DFT results

monoclinic Ga2O3, iron–germanium defect pair (Fe_Ga–Ge_Ga)
functional: HSE
M_tot (q = +2): 4 μB
M_tot (q = +1): 5 μB
M_tot (q = 0): 4 μB

S4Sn3Sr [#6], substitutional gadolinium impurity at the tin site, Wyckoff position 1a (0.21, 0, 0.51)
functional: HSE
remark: further charges may be stable; 4f levels left out
(+1/0) donor level above the valence band: 1.08 eV
(+1/0) donor level below the conduction band: 0.00 eV